r2SCAN ΔSCF run on a-InGaZnO (In:Ga:Zn = 5:1:6), Ga atom (neighbours O at 1.83, 1.85, 1.86 and 1.90 Å; nearest metal Zn at 2.72 Å), pristine, quenched model 5 (remark: not checked against measurements; a learned potential made the glass) finished: gallium 2p core-level binding energy minus its mean value in the film without defects = 0.41 eV
transition-state theory on r2SCAN+rVV10 run on one Ag atom adsorbed on the Ta(110) slab with an applied equibiaxial tensile strain of 3% (remark: not checked against measurements; the program warned about an electronic state) finished: hopping rate per path in the easiest direction at 25 °C = 8.3e+06 s⁻¹, hopping rate per path in the easiest direction at 100 °C = 8.6e+07 s⁻¹, hopping rate per path in the easiest direction at 250 °C = 1.2e+09 s⁻¹, hopping rate per path in the easiest direction at 400 °C = 5.4e+09 s⁻¹
HSE06 on r2SCAN geometries run on In-site-doped InSb (F-43m) with 9.0×10²⁰ Sn atoms per cm³ (6.25% of that sublattice), non-SOC calculation, ordered array of charge-neutral dopants, undoped r2SCAN+rVV10 cell parameters (remark: not checked against measurements) finished: number of conduction electrons per impurity atom = 1, calculated energy gap of the pure host crystal = 0.315 eV
r²SCAN run on cubic purple plague [#225], P at an interstitial site, host Au forced off its site and replaced there by P, exposed to 1 bar PH3 + 1 bar H2, compound formation suppressed (remark: not checked against measurements; the lowest interstitial has a host atom off its site, which may take a high barrier to reach; in the undisturbed crystal it would dissolve less, bind to vacancies more strongly and perhaps move faster) finished: log10 of the equilibrium concentration of dissolved P in atoms per host atom at 100 °C = -20.9, log10 of the equilibrium concentration of dissolved P in atoms per host atom at 400 °C = -10.9, log10 of the equilibrium concentration of dissolved P in atoms per host atom at 800 °C = -6.0
LC-ωPBE-D3(BJ)/SMD//B3LYP-D4 run on Si–O bond-breaking reaction of the SiO2 model cluster SiF3-OSiH3 with AcOH in water, extra explicit waters: 3, etchant: 1 M, mechanism: associative, path: alternative to the lowest found (remark: this method missed its lab check; a structure keeps a stray imaginary mode) finished: activation free energy at 25 °C (largest rise from the reactants or any earlier minimum) = 59.9 kJ/mol
r²SCAN run on monoclinic ZrO2 [P21/c], Zn on Zr's site, net spin 0 μB at charge 0 and 1 μB at charge -1 (remark: one charge is never the lowest (negative U); one vibration describes it poorly; from an extrapolated curve; such barriers missed their lab check, and real ones can be far lower) finished: classical activation energy for electron capture at charge 0, from the CC diagram = 0.02 eV, electron capture barrier from Marcus theory (initial charge state 0) = 0.00 eV
rev-vdW-DF2 run on reaction IrCp(CO)2* → Ir(CO)2* + (Cp)* on Ir(211) precovered with 5.5 H per nm², in-plane cell area 1.82 nm² (remark: this method missed its lab check on clean surfaces' barriers; the saddle is mainly another motion than the bond's breaking; the clean surface's value is doubtful) finished: transition-state energy relative to that on the clean surface, both referenced to the gas phase = 1.50 eV
HSE06 on r2SCAN geometries run on a-InGaZnO (In:Ga:Zn = 2:3:1), O atom (neighbours Ga at 1.86 Å (which has 4 O), In at 2.04 Å (5 O), In at 2.31 Å (5 O); 1.98 Å from the defect) at an O vacancy (charge +2; the missing O was bonded to 1 In and 2 Ga; nearest metals Ga at 2.2 Å, In at 2.2 Å, Ga at 2.8 Å, Zn at 3.0 Å and In at 3.1 Å) (remark: such values missed their lab check; a learned potential made the glass) finished: ¹⁷O NMR quadrupolar coupling parameter C_Q = 6.96 MHz, EFG asymmetry parameter η = 0.10
r²SCAN run on hafnon (hafnium silicate), vacancy-Si pair (V_Hf–Si_Hf), charge -4, C2 symmetry, local vibrational mode: the 3rd highest of 3 found about its light atoms, in a phonon gap (remark: its lab check passed, but had no case like this) finished: mode frequency (harmonic) = 742 cm⁻¹, ω_harm (defect ²⁸Si → ³⁰Si) = 735 cm⁻¹
rev-vdW-DF2 run on WF6 adsorbed on bare Nb(110), coverage 0.81 per nm², reacted: split into WF4 (on Nb) and 2 × F (on Nb), 2 W-F bonds opened (remark: the same calculation in r2SCAN+rVV10 missed its lab check; other products may be lower) finished: reactive adsorption energy from the gas (negative if exothermic) = -5.15 eV
rev-vdW-DF2 run on bare rutile GeO2(110), ordered monolayer of the phosphonic acid C4H11O3P (R-PO(OH)2 → RPO3H* + H*, R = butyl, H* on a surface anion), 4.2 molecules per nm², 3 per cell (remark: not checked against measurements; sensitive to the slab's thickness; not every molecule is bonded to the surface; protons moved, so the layer isn't quite the equation's product) finished: ΔE_rxn per molecule (vs uncoated surface + gas, negative if favourable) = -2.64 eV, ΔE_rxn per unit area (vs uncoated surface + gas, negative if exothermic) = -11.1 eV/nm²
harmonic transition-state theory on r2SCAN+rVV10//rev-vdW-DF2 run on reaction Sc(cyclo[C(CH2)CHCHCHCH])* → Sc* + cyclo[C(CH2)CHCHCHCH]* on Sc/Si-terminated ScSi(010) (axes c < a < b) (remark: the same calculation in rev-vdW-DF2 missed its lab check on barriers) finished: log10(kf/s⁻¹) at 200 °C = -6.1, log10(kf/s⁻¹) at 300 °C = -2.8, log10(kf/s⁻¹) at 400 °C = -0.5, log10 of the reverse rate constant in s⁻¹ at 300 °C, per site at unit coverages = 7.6
r2SCAN+rVV10//rev-vdW-DF2 run on CH3CH(CH3)NH2 adsorbed on Al-terminated NiAl(100) (remark: the same calculation in rev-vdW-DF2 missed its lab check) finished: binding energy to the surface (negative if bound) = -1.62 eV, E_f [CH4(g)/NH3(g)/H2(g) reference] = 0.72 eV
HSE06 + one-dimensional multiphonon theory run on gallium nitride, Be-B pair (Be_Ga–B_Ga), M_tot = 1 μ_B at q = 0, M_tot = 0 μ_B at q = -1 (remark: the pair isn't bound at some charges; the carrier changes its orbital on the way; other routes probably dominate; such values missed their lab check badly, and real capture can be far faster) finished: direct multiphonon electron capture cross-section at room temperature, charge state 0 = 8.7e-24 cm², direct multiphonon electron capture cross-section at 150 K, charge state 0 = 2.5e-24 cm², direct multiphonon electron capture cross-section at 450 K, charge state 0 = 4.1e-23 cm², electron capture coefficient Cn at room temperature by direct multiphonon capture, initial charge state 0 = 2.3e-16 cm³/s, apparent activation energy for thermally activated electron capture, from σn(T) near 300 K, capture at charge 0 = 0.08 eV
DD-PBE0 run on V_O in a-In-Ga-O (In:Ga = 1:5), sample #5 (180 atoms), Fermi level at the CBM, relative to ½O2 (remark: a learned potential made the glass; not checked against measurements) finished: formation energy E^f[X^q] of the lowest-energy site, q = +2 = 3.92 eV
HSE run on α-quartz silica, Cu-Ge pair (Cu_i–Ge_Si), charge +2, spin 1/2, about C1 symmetry, nucleus: Si with 4 O at 1.57 to 1.69 Å, 2.75 Å from the atom with the most spin (remark: the isotropic part lacks core polarization) finished: ²⁹Si a_iso = 3.41 MHz, ²⁹Si anisotropic HFCC A_aniso (A∥ = A_iso + 2A_aniso) = -0.52 MHz
r²SCAN run on amorphous Ga-Zn oxide (Ga:Zn = 1:5), O atom (bonded to 1 Ga and 3 Zn; 3.36 Å from the defect) at interstitial H (charge -1; as H on metal; nearest metals Zn at 1.6 Å, Ga at 2.6 Å, Zn at 2.7 Å, Zn at 3.0 Å and Ga at 3.0 Å) (remark: such values missed their lab check; a learned potential made the glass; usually not the lowest form at this charge; includes a lasting rearrangement of the glass) finished: ¹⁷O NMR quadrupolar coupling parameter C_Q = 1.45 MHz, EFG asymmetry parameter η = 0.77
HSE run on tetragonal MgZnSe2 [#115], substitutional C on the Mg site, ordered alloy, chemical potentials referenced to the elemental phases (remark: not checked against measurements) finished: energy of formation for net charge -2 with the electron chemical potential at the VBM = 12.41 eV
DD-r2SCAN + one-dimensional multiphonon theory with HSE06 coupling run on sinoite (disilicon dinitride oxide), substitutional F on the O site, total magnetic moment 1 μB for q = 0 and 0 μB for q = -1, metastable configuration at q = 0 (remark: one charge is never the lowest (negative U); it has rearranged away from the named sites; one vibration describes it poorly; depends on where the coupling is taken; such values missed their lab check badly, and real capture can be far faster) finished: direct multiphonon electron capture cross-section at room temperature, charge state 0 = 1.5e-14 cm²
r²SCAN run on magnesium oxide, substitutional Au on the Mg site, M_tot = 1 μ_B at q = 0, M_tot = 0 μ_B at q = -1 (remark: from an extrapolated curve; such barriers missed their lab check, and real ones can be far lower) finished: Eb,p (classical, CC diagram, q = -1 before capture) = 0.56 eV
ωB97M-V with measured sublimation enthalpies and rev-vdW-DF2's formation energy of the solid run on the reaction Co(iPr-amd)2(g) + 2 SiCl4(g) + H2(g) → CoSi2(s) + 6 C2H4(g) + 4 HCN(g) + 8 HCl(g), iPr-amd: N,N'-diisopropylacetamidinate (remark: this method missed its lab check) finished: reaction enthalpy at 298 K = 15.19 eV
optB88-vdW on rev-vdW-DF2 geometries run on bare tetragonal SrTiO3(001), SrO-ended, ordered monolayer of C6H6O (R-OH → RO* + H*, R = phenyl, H* on a surface anion) (remark: not checked against measurements; a small difference, which magnifies errors) finished: energy change per molecule added on taking the packing density from 2.20 to 3.30 per nm² (negative if energy is released) = -1.7 eV, energy change per molecule added on taking the packing density from 3.30 to 4.95 per nm² (negative if energy is released) = -1.5 eV
r2SCAN with HSE06 band edges run on zinc-blende BP [F-43m], interstitial Pt (remark: a lower state may be missing; unreliable, as a larger cell changes the relaxation energy greatly) finished: structural relaxation energy after a defect of charge +1 captures an electron = 0.36 eV, average phonon energy ⟨ħω⟩ for electron trapping at a defect of charge +1 = 38 meV
r2SCAN+rVV10 run on CuCl bulk phase [F-43m], etch reaction CuCl(s) + HBr(g) → CuBr(g) + HCl(g) finished: total reaction energy per atom removed = 2.44 eV